DFT results

alpha-quartz SiO<sub>2</sub> [P3<sub>2</sub>21, #154], substitutional Au on the Si site, charge 0, spin 1/2, about C1 symmetry, nucleus: O with 1 Si at 1.65 Å and 1 Au at 1.88 Å, with the most spin; HSE06 hybrid DFT; principal ¹⁷O hyperfine value (smallest in size) 42.9 MHz; principal ¹⁷O hyperfine value (middle in size) 47.4 MHz; principal ¹⁷O hyperfine value (largest in size) -130 MHz; core-polarization part of the isotropic ¹⁷O hyperfine coupling 47.2 MHz
wurtzite ZnO, defect pair of substitutional In on the Zn site and a Zn vacancy defect, charge 0, spin 1/2, about C1 symmetry, nucleus: O with 4 Zn at 1.96 to 1.99 Å, 3.01 Å from the atom with the most spin; HSE06 hybrid DFT; principal ¹⁷O hyperfine value (smallest in size) 1.43 MHz; principal ¹⁷O hyperfine value (middle in size) 1.49 MHz; principal ¹⁷O hyperfine value (largest in size) -15.5 MHz; core-polarization part of the isotropic ¹⁷O hyperfine coupling 4.71 MHz
anatase (TiO<sub>2</sub>), substitutional Cu on the Ti site, charge +1, spin 2, about Cs symmetry, nucleus: O with 1 Cu at 1.97 Å and 2 Ti at 2.09 to 2.28 Å, 1.97 Å from the atom with the most spin; HSE06 hybrid DFT (remark: a lower, rearranged state exists); principal ¹⁷O hyperfine value (smallest in size) -2.17 MHz; principal ¹⁷O hyperfine value (middle in size) 13.4 MHz; principal ¹⁷O hyperfine value (largest in size) -87.0 MHz; core-polarization part of the isotropic ¹⁷O hyperfine coupling 32.6 MHz
baddeleyite-type HfO<sub>2</sub>, Ta interstitial, charge -2, spin 1/2, about C1 symmetry, nucleus: O with 4 Hf at 2.16 to 2.25 Å, 3.06 Å from the atom with the most spin; HSE06 hybrid DFT (remark: this charge is never the stable one); principal ¹⁷O hyperfine value (smallest in size) -44.8 MHz; principal ¹⁷O hyperfine value (middle in size) -44.9 MHz; principal ¹⁷O hyperfine value (largest in size) -69.7 MHz; core-polarization part of the isotropic ¹⁷O hyperfine coupling 5.96 MHz
InGaZnO4 [P2/m], N on O's site next to a vacancy of In, Ga and Zn ordered in rows, charge 0, spin 1, on the In site with 6 O at a mean 2.19 Å and the O site with 1 Ga and 3 In at a mean 2.15 Å, about C1 symmetry, nucleus: O with 2 Ga at 1.87 to 2.19 Å and 2 Zn at 1.95 to 1.97 Å, 3.06 Å from the atom with the most spin; HSE06 hybrid DFT; principal ¹⁷O hyperfine value (smallest in size) -3.96 MHz; principal ¹⁷O hyperfine value (middle in size) -4.06 MHz; principal ¹⁷O hyperfine value (largest in size) -9.24 MHz; core-polarization part of the isotropic ¹⁷O hyperfine coupling 1.26 MHz
cubic BN, substitutional O on the N site, charge 0, spin 1/2, about Td symmetry, nucleus: O with 4 B at 1.65 Å, part of the defect, 1.65 Å from the atom with the most spin; HSE06 hybrid DFT (remark: this charge is never the stable one; may not be the lowest state of this charge; not fully relaxed; the cell is far too small for this state); principal ¹⁷O hyperfine value (smallest in size) -189 MHz; principal ¹⁷O hyperfine value (middle in size) -189 MHz; principal ¹⁷O hyperfine value (largest in size) -189 MHz; core-polarization part of the isotropic ¹⁷O hyperfine coupling -5.01 MHz
rock-salt MgO, substitutional N on the O site, charge 0, spin 1/2, about D3d symmetry, nucleus: O with 6 Mg at 2.10 Å, 5.94 Å from the atom with the most spin, mean of 6 alike; HSE06 hybrid DFT; principal ¹⁷O hyperfine value (smallest in size) -0.01 MHz; principal ¹⁷O hyperfine value (middle in size) 0.02 MHz; principal ¹⁷O hyperfine value (largest in size) -0.68 MHz; core-polarization part of the isotropic ¹⁷O hyperfine coupling 0.15 MHz
monoclinic ZrO2 [P21/c], As on Zr's site, charge 0, spin 1/2, about C1 symmetry, nucleus: O with 3 Zr at 2.10 to 2.18 Å, 2.62 Å from the atom with the most spin; HSE06 hybrid DFT (remark: this charge is never the stable one); principal ¹⁷O hyperfine value (smallest in size) -29.2 MHz; principal ¹⁷O hyperfine value (middle in size) -29.3 MHz; principal ¹⁷O hyperfine value (largest in size) -67.3 MHz; core-polarization part of the isotropic ¹⁷O hyperfine coupling 10.3 MHz
α-Al2O3 [R-3c], Si on Al's site next to interstitial H, charge +1, spin 1/2, about C1 symmetry, nucleus: O with 1 Si at 1.84 Å, 3 Al at 1.91 to 2.01 Å and 1 H at 2.06 Å, 2.06 Å from the atom with the most spin; HSE06 hybrid DFT (remark: this charge is never the stable one); principal ¹⁷O hyperfine value (smallest in size) -34.8 MHz; principal ¹⁷O hyperfine value (middle in size) -34.9 MHz; principal ¹⁷O hyperfine value (largest in size) -58.1 MHz; core-polarization part of the isotropic ¹⁷O hyperfine coupling 5.44 MHz
bixbyite In2O3 [Ia-3], F on O's site next to N on O's site, charge +1, spin 1/2, about C1 symmetry, nucleus: O with 4 In at 2.17 to 2.22 Å, 2.91 Å from the atom with the most spin; HSE06 hybrid DFT; principal ¹⁷O hyperfine value (smallest in size) -1.22 MHz; principal ¹⁷O hyperfine value (middle in size) -1.84 MHz; principal ¹⁷O hyperfine value (largest in size) -23.3 MHz; core-polarization part of the isotropic ¹⁷O hyperfine coupling 5.76 MHz
sinoite (Si<sub>2</sub>N<sub>2</sub>O), substitutional Fe on the Si site, charge -1, spin 5/2, about C1 symmetry, nucleus: O with 1 Si at 1.58 Å and 1 Fe at 1.82 Å, 1.82 Å from the atom with the most spin; HSE06 hybrid DFT; principal ¹⁷O hyperfine value (smallest in size) -12.5 MHz; principal ¹⁷O hyperfine value (middle in size) -14.4 MHz; principal ¹⁷O hyperfine value (largest in size) -18.6 MHz; core-polarization part of the isotropic ¹⁷O hyperfine coupling 4.35 MHz
HfZrO4 [Pc], Ti on Hf's site, polar orthorhombic phase, Hf and Zr in alternate (001) planes, charge +1, spin 1/2, about C1 symmetry, nucleus: O with 2 Hf at 2.06 to 2.12 Å and 1 Zr at 2.18 Å, 2.72 Å from the atom with the most spin; HSE06 hybrid DFT (remark: a lower, rearranged state exists); principal ¹⁷O hyperfine value (smallest in size) 0.17 MHz; principal ¹⁷O hyperfine value (middle in size) 0.37 MHz; principal ¹⁷O hyperfine value (largest in size) -19.0 MHz; core-polarization part of the isotropic ¹⁷O hyperfine coupling 5.33 MHz
monoclinic Ga<sub>2</sub>O<sub>3</sub>, defect pair of substitutional N on the O site and a Ga vacancy defect, charge -1, spin 1/2, on the Ga site with 4 O at a mean 1.84 Å and the O site with 3 Ga at a mean 1.87 Å, about C1 symmetry, nucleus: O with 3 Ga at 1.89 to 1.94 Å, 2.62 Å from the atom with the most spin; HSE06 hybrid DFT (remark: this charge is never the stable one); principal ¹⁷O hyperfine value (smallest in size) -7.41 MHz; principal ¹⁷O hyperfine value (middle in size) -7.57 MHz; principal ¹⁷O hyperfine value (largest in size) -20.0 MHz; core-polarization part of the isotropic ¹⁷O hyperfine coupling 3.00 MHz
hexagonal La<sub>2</sub>O<sub>3</sub> [P-3m1, #164], O self-interstitial, charge +1, spin 1/2, about Ci symmetry, nucleus: O with 1 O at 1.32 Å and 3 La at 2.55 to 2.60 Å, part of the defect and with the most spin, mean of 2 alike; HSE06 hybrid DFT (remark: this charge is never the stable one); principal ¹⁷O hyperfine value (smallest in size) 37.9 MHz; principal ¹⁷O hyperfine value (middle in size) 41.1 MHz; principal ¹⁷O hyperfine value (largest in size) -193 MHz; core-polarization part of the isotropic ¹⁷O hyperfine coupling 63.7 MHz
tetragonal SrTiO<sub>3</sub>, Ti vacancy defect, charge -1, spin 1/2, about C1 symmetry, nucleus: O with 2 Ti at 1.86 to 2.06 Å and 3 Sr at 2.70 to 2.84 Å, 2.9 Å from the atom with the most spin; HSE06 hybrid DFT (remark: this charge is never the stable one; the state is in doubt; some of the distortion may be the host's own); principal ¹⁷O hyperfine value (smallest in size) -1.78 MHz; principal ¹⁷O hyperfine value (middle in size) -1.85 MHz; principal ¹⁷O hyperfine value (largest in size) -10.7 MHz; core-polarization part of the isotropic ¹⁷O hyperfine coupling 2.35 MHz
HfSiO<sub>4</sub> [I4<sub>1</sub>/amd, #141], oxygen divacancy, charge -1, spin 1/2, about C1 symmetry, nucleus: O with 1 Si at 1.70 Å and 2 Hf at 2.09 to 2.22 Å, 4.15 Å from the atom with the most spin; HSE06 hybrid DFT (remark: this charge is never the stable one); principal ¹⁷O hyperfine value (smallest in size) -15.2 MHz; principal ¹⁷O hyperfine value (middle in size) -15.5 MHz; principal ¹⁷O hyperfine value (largest in size) -19.6 MHz; core-polarization part of the isotropic ¹⁷O hyperfine coupling 0.74 MHz